Q: What does GGA-PBE give for ZrHfGe2O8 (space group #82) (at 2.5 GPa)?
A: The volume is 11 Å³ per atom.

Measurements on unstrained MnO (NaCl type, rhombohedrally distorted, R-3m) find an ordered moment of 4.7 μB (for Mn).
Q: What does GGA-PBEsol give for MnO (space group #166) ((0001) in-plane biaxial strain of -1%)?
A: The reciprocal of the direction-averaged inverse hole effective mass is 0.698 m_0, the maximum local spin moment is 4.260 μB, the strain energy Es is 1.904 meV per atom and the direction-averaged in-plane stress σip (positive for tension) is -2.756 GPa.

Task: estimate the GGA-PBE result for GaInSb2 (space group #156) (remark: without LO-TO splitting).
Answer: highest phonon wavenumber at q = 0 (without LO–TO splitting) 195 1/cm

Q: What does HSEsol give for Sn5CdMg2O8 (space group #6) (at 6 GPa)?
A: The computed minimum direct energy gap is 1.428 eV.

Experiment gives Co (Fm-3m) a saturation moment per atom of 1.7 μB (fcc, bulk phase value).
Q: What does GGA-PBE give for Co (space group Fm-3m)?
A: The magnetic moment per atom is 1.7 μB per atom.

Q: What does MACE-MPA-0 (machine-learned potential) give for Mn2CuAl (space group Pmmm)?
A: The enthalpy of formation is -0.1 eV per atom.

Q: What does optB88-vdW give for PbSb (space group #123) (remark: doubtful)?
A: The mean density of states in a window of roughly ±0.2 eV centred on EF is 0.697 states/eV per atom and the ⟨vF⟩ is 10.31 10⁵ m/s.

Q: What does GGA-PBEsol give for InYN2 (space group #166) (keeping the ScInN2 lattice)?
A: The lowest optical-branch frequency at the BZ center (negative for an imaginary mode) is 142.3 1/cm and the mean high-frequency relative permittivity is 8.194.

Q: What does SevenNet-0+D3(BJ) (machine-learned potential) give for ScInO3 (space group #12)?
A: The Hill-averaged shear modulus GH is 35.04 GPa, the isotropic Young's modulus in the Voigt–Reuss–Hill (VRH) scheme is 96.85 GPa, the ν (Hill average) is 0.382, the longitudinal sound velocity vl (polycrystalline) is 5.834 km/s, the transverse acoustic velocity vT in polycrystalline form is 2.548 km/s and the Debye temperature (elastic) is 366.4 K.

Q: What does GGA-PBEsol give for PbSi2Ge3 (space group #119) (keeping the SnSi2Ge3 lattice) (remark: without LO-TO splitting)?
A: The highest phonon wavenumber at q = 0 (without LO–TO splitting) is 385 1/cm.

Task: estimate the PBE+D3 result for Bi3Mg2Ba3 (space group #115) (remark: doubtful: the average over energy may be far from the value at the Fermi level itself, and can even change the other way).
Answer: mean density of states in a window of roughly ±0.2 eV centred on EF 0.386 states/eV per atom

Q: What does B3LYP give for SiGe3 (space group #156) ((0001) in-plane biaxial strain of +3%) (remark: doubtful: the step to a band edge, which was taken from another method's bands, may not hold here)?
A: The computed minimum direct energy gap is 0.292 eV.

Q: What does GGA-PBE give for Au2As2S3TeSe2 (space group #8) (keeping the Ag2As2S3TeSe2 lattice)?
A: The mean NN distance is 2.409 Å and the mean distance d_avg of the 5 nearest atoms from the Au site is 2.791 Å.

Q: What does GGA-PBEsol give for GeSiN2O (space group #8) ((001) in-plane biaxial strain of -2.4%)?
A: The volume is 12 Å³ per atom.

Q: What does GGA-PBEsol give for CoBe12 (space group #139) ((001) in-plane biaxial strain of -1.5%)?
A: The out-of-plane strain normal to (001) is 0.282 %.

Q: What does r²SCAN give for Li2TiF6 (space group P42/mnm) (remark: without LO-TO splitting)?
A: The highest phonon wavenumber at q = 0 (without LO–TO splitting) is 710 1/cm.